First-principles data

amorphous Ga-Zn oxide (Ga:Zn = 1:1), O atom (bonded to 2 Ga and 2 Zn; 3.83 Å from the defect) at an O vacancy with one H 2.4 Å away (charge -1; as H on metal; the missing O was bonded to 1 Ga and 2 Zn; the metals nearest to the vacant site are Ga at 1.4 Å, Zn at 1.6 Å, Zn at 1.7 Å, Ga at 3.3 Å and Ga at 3.4 Å)
functional: HSE06 on r2SCAN geometries
remark: such values missed their lab check; a learned potential made the glass; metals trap two of the electrons
¹⁷O NMR quadrupolar coupling parameter C_Q: -2.72 MHz